Simulation summary

| Formula | Space group | System | Method | Remark | Shortest distance from Zr to its first shell of neighbours [Å] | Longest distance from Zr to its first shell of neighbours [Å] |
|---|---|---|---|---|---|---|
| ZrTi3O8 | C222 | +3.6% shear strain between [100] and [010] | GGA-PBE | - | 2.060 | 2.127 |
| WZrS4 | P2/m, No. 10 | - | rev-vdW-DF2 | - | 2.540 | 2.548 |
| Ru2MoZrN2 | P4mm, No. 99 | - | DFT-LDA | doubtful | 2.135 | 2.135 |
| ZrHfSiGe | Pm, No. 6 | - | r²SCAN | - | 2.707 | 3.076 |
| MgZrO3 | Cm | - | r²SCAN | - | 1.988 | 2.302 |
| Zr3HfSe8 | C2/m, No. 12 | - | r²SCAN | - | 2.673 | 2.965 |
| ZrSi2O6 | C2, No. 5 | - | GGA-PBEsol | - | 1.935 | 1.951 |
| ZrTi7N8 | C2/m | - | GGA-PBEsol | - | 2.184 | 2.188 |
| ZrCl4 | P2/c, No. 13 | - | r2SCAN+D3(BJ) | - | 2.322 | 2.672 |